DFT results

We ran r²SCAN+rVV10 on KPdPu$_{2}$Se$_{4}$ (space group Cmcm, no. 63) and found that its principal EFG component V$_{zz}$ at the K site is 0.48 ×10²¹ V/m², its EFG asymmetry parameter η at the K site is 0.09, its absolute value of eQV_zz/h at the potassium nucleus is 0.701 MHz and its highest pure quadrupole resonance frequency of potassium is 0.351 MHz.
We ran r²SCAN+rVV10 on CaGaBi2 (space group P4/nmm) and found that its ħω_p is 5.47 eV, its rms band velocity at the Fermi level is 10.3 ×10⁵ m/s, its ρλ is 18.3 ×10⁻¹⁶ Ω m², its minimum unscreened plasma frequency is 1.85 eV, its max. plasma freq. is 6.58 eV and its resistivity–mean free path product along the best axis is 12.9 ×10⁻¹⁶ Ω m².